First-principles data

tetragonal HfTaZr2Ge2 [P4mm, No. 99] by PET-OMAD-S (machine-learned potential) -> wavenumber of the lowest-lying optical phonon at the Brillouin zone centre (negative if imaginary) 69.03 cm^-1
monoclinic C10H6O6 [C2/c, No. 15], at 4.5 GPa by r2SCAN+D3(BJ) -> wavenumber of the lowest-lying optical phonon at the Brillouin zone centre (negative if imaginary) 81.14 cm^-1
monoclinic UZn2P2O10 [C2/m, No. 12] by PBEsol -> wavenumber of the lowest-lying optical phonon at the Brillouin zone centre (negative if imaginary) 60.74 cm^-1
rhombohedral Ti2ScN [R3m, No. 160] by MACE-MPA-0 (machine-learned potential) -> wavenumber of the lowest-lying optical phonon at the Brillouin zone centre (negative if imaginary) 90.91 cm^-1
V2C [P-3m1], on the lattice of Ta2C by PBEsol -> wavenumber of the lowest-lying optical phonon at the Brillouin zone centre (negative if imaginary) 176.3 cm^-1
ZnInSbSe [R3m] by SevenNet-l3i5 (machine-learned potential) -> wavenumber of the lowest-lying optical phonon at the Brillouin zone centre (negative if imaginary) 40.42 cm^-1
triclinic C6H2B2Cl2O4 [P-1, No. 2] by r2SCAN+D3(BJ) -> wavenumber of the lowest-lying optical phonon at the Brillouin zone centre (negative if imaginary) 50.61 cm^-1
tetragonal Zr2CrAg [P4/mmm, No. 123] by N12 -> wavenumber of the lowest-lying optical phonon at the Brillouin zone centre (negative if imaginary) 70.26 cm^-1
hexagonal cadmium sulphide, +1% biaxial strain in the (10-10) plane by PBEsol -> wavenumber of the lowest-lying optical phonon at the Brillouin zone centre (negative if imaginary) 43.60 cm^-1
hexagonal Pd2Ge3 [P6_3/mmc, No. 194] by PBEsol -> wavenumber of the lowest-lying optical phonon at the Brillouin zone centre (negative if imaginary) 38.04 cm^-1
monoclinic Y2Au6Al [C2/m, No. 12] by MACE-MPA-0 (machine-learned potential) -> wavenumber of the lowest-lying optical phonon at the Brillouin zone centre (negative if imaginary) 29.33 cm^-1
tetragonal CaBi4O6Br2 [I4/mmm, No. 139] by rVV10 -> wavenumber of the lowest-lying optical phonon at the Brillouin zone centre (negative if imaginary) 23.61 cm^-1
monoclinic TaCu5Au4 [C2/m, No. 12] by SevenNet-0 (machine-learned potential) -> wavenumber of the lowest-lying optical phonon at the Brillouin zone centre (negative if imaginary) 42.03 cm^-1
orthorhombic Si2CP4 [Aea2, No. 41] by PET-OMat-S (machine-learned potential) -> wavenumber of the lowest-lying optical phonon at the Brillouin zone centre (negative if imaginary) 65.32 cm^-1
rhombohedral Mo3Ru4Zn [R-3m, No. 166] by PBEsol -> wavenumber of the lowest-lying optical phonon at the Brillouin zone centre (negative if imaginary) 51.20 cm^-1
tetragonal FeCo4Ni4 [I4/mmm, No. 139] by PET-OMat-S (machine-learned potential) -> wavenumber of the lowest-lying optical phonon at the Brillouin zone centre (negative if imaginary) 164.1 cm^-1
tetragonal TaIr [P4/nmm, No. 129] by PET-OMat-S (machine-learned potential) -> wavenumber of the lowest-lying optical phonon at the Brillouin zone centre (negative if imaginary) 82.54 cm^-1
Pt8Ag [I4/mmm] by SevenNet-0 (machine-learned potential) -> wavenumber of the lowest-lying optical phonon at the Brillouin zone centre (negative if imaginary) -32.43 cm^-1
monoclinic C8H4N2Se2 [P2_1/c, No. 14], at 1.5 GPa by MACE-MPA-0+D3(BJ) (machine-learned potential) -> wavenumber of the lowest-lying optical phonon at the Brillouin zone centre (negative if imaginary) 25.47 cm^-1
hexagonal Co2B3 [P6_3/mmc, No. 194] by HSE06 -> wavenumber of the lowest-lying optical phonon at the Brillouin zone centre (negative if imaginary) 155.6 cm^-1
triclinic C16H20S2 [P-1, No. 2], at 4 GPa by rVV10 -> wavenumber of the lowest-lying optical phonon at the Brillouin zone centre (negative if imaginary) 66.09 cm^-1
hexagonal FeCo7 [P-6m2, No. 187] by r²SCAN (remark: doubtful: the result may have an error that comes from the set-up or the analysis) -> wavenumber of the lowest-lying optical phonon at the Brillouin zone centre (negative if imaginary) -180.0 cm^-1
tetragonal InAl4P4As [I-4, No. 82] by PBEsol -> wavenumber of the lowest-lying optical phonon at the Brillouin zone centre (negative if imaginary) 99.24 cm^-1, mean high-frequency relative permittivity 9.043, mean long-wavelength refractive index 3.007
triclinic CuAgBi2O4 [P1, No. 1] by MACE-MPA-0 (machine-learned potential) -> wavenumber of the lowest-lying optical phonon at the Brillouin zone centre (negative if imaginary) 43.42 cm^-1